Mg$_2$InPN$_4$ [No. 31], (010) slab; r2SCAN; ionization potential: 4.29 eV
As$_2$Te$_2$Se [No. 166], (0001) slab; r2SCAN+rVV10; ionization potential: 4.98 eV
Mg$_3$ZnS$_4$ [No. 31], (010) slab; r2SCAN; ionization potential: 6.63 eV
Y$_3$AlSe$_6$ [No. 36], (110) slab; r2SCAN+rVV10; ionization potential: 5.81 eV